Calculated properties

We ran r²SCAN on CuAgZnZrSe4 (C2) and found that its median energy of the optical transitions is 4.029 eV. We ran GGA-PBEsol on ZrCr2Al4 (I4/mmm) and found that its elastic constant C33 is 330.4 GPa, its elastic constant C44 is 72.39 GPa, its Poisson's ratio (Hill average) is 0.251, its longitudinal speed of sound in a polycrystal is 7.355 km/s, its transverse speed of sound in a polycrystal is 4.239 km/s and its elastic Debye temperature is 571.9 K. We ran MS1 on a 2D slab of NbSe2Br2 (C2/m) (1 monolayer) (remark: doubtful: it includes the strain energy of another functional's geometry) and found that its formation energy is -0.82 eV per atom. We ran LDA on a neutral P vacancy (next to 3 Ga and 1 In) in InGaP2 (P3m1) (36-atom simulation cell) (remark: doubtful) and found that its computed widest gap near the Fermi level is 0.284 eV. In experiments on undoped Ga0.5In0.5P (alloy, F-43m), the band gap is 1.9 eV (298 K, direct, random alloy (disordered Ga/In)). We ran r²SCAN on GaAl2N2P(11-20) surface (P3m1) (6.7 Å thick film) and found that its computed smallest direct gap is 1.370 eV. We ran HISS on O incorporated on the F sublattice (next to 2 Co) in Ag2CoAlF7 (Imma) (1-in-28 replacement) and found that its computed widest gap near the Fermi level is 2.953 eV, its computed gap between filled and empty levels is 2.953 eV, its net spin moment of the cell is 13 μB and its largest spin moment on one atom is 2.820 μB. When Hg2Zn2S3Te (P3m1) is calculated with MACE-MPA-0 (machine-learned potential), the elastic constant C44 is 12.22 GPa, the Poisson's ratio (Hill average) is 0.353, the longitudinal speed of sound in a polycrystal is 3.244 km/s, the transverse speed of sound in a polycrystal is 1.544 km/s and the elastic Debye temperature is 175.6 K. When a film, in (100) orientation, of Y2Pd2In (roughly 8 Å in thickness, outermost Pd sites occupied by Cu) is calculated with vdW-DF2, the density of states within about 0.2 eV of the Fermi level is 0.757 states/eV per atom. When Sb incorporated on the Te sublattice (site 4 of 5) in CdHg3ZnTe5 (R3m) (1-in-20 replacement) is calculated with r²SCAN, the lattice constant a is 4.565 Å, the lattice constant c is 56.34 Å, the mean distance from the doped site to its 4 nearest neighbours is 2.665 Å and the change in volume per atom is -0.449 %. We ran SOGGA on CdZnSe2(11-20) surface (R3m) (10.3 Å thick film) and found that its electron affinity is 4.21 eV. When Ga2PSb(110) surface (I-42d) (12.3 Å thick film) is calculated with HSE06, the electron affinity is 3.87 eV. We ran HSE06+D3(BJ) on Sn substituting for In (site 1 of 2) in In3Te4 (R-3m) (1 in 12) (remark: doubtful) and found that its substitution energy is 0.23 eV. When the (010) surface of ZnTe (Pmmn) (19.8 Å film) is calculated with HSE06, the ionization potential is 5.58 eV. As measured, ZnTe (F-43m) has an ionisation energy of 5.79 eV. When a (110) film of OsAl (about 11 Å thick, with Fe for the outermost Os) is calculated with LDA, the net magnetic moment is 0.44 μB per atom. When Ag2ZnF5(110) surface (Cmcm) (8.0 Å thick film) is calculated with LDA, the surface energy is 0.36 J/m². When Zn incorporated on the In sublattice in antiperovskite Ni3InN (1-in-8 replacement) is calculated with HSE06, the substitution energy is 0.12 eV.